Computed values

formula, symmetry, theory, hole density of states mass [m_e], effective density of valence states at 300 K [per cm³], distance to the next valence band [eV]
MgHF₃, P2₁/m, r²SCAN+rVV10, 8.8, 6.5e+20, 0.35